hexagonal W3CsO9 (space group P6/mmm) (-1% uniaxial strain along [0001]) was studied in GGA-PBE, where its D(E) averaged from about 0.4 eV below to about 0.4 eV above EF equals 0.123 states/eV per atom.
Within GGA-PBE, Sn4S5Se2Te (space group Cm) (remark: doubtful) is found to have a D(E) averaged from about 0.4 eV below to about 0.4 eV above EF of 0.113 states/eV per atom.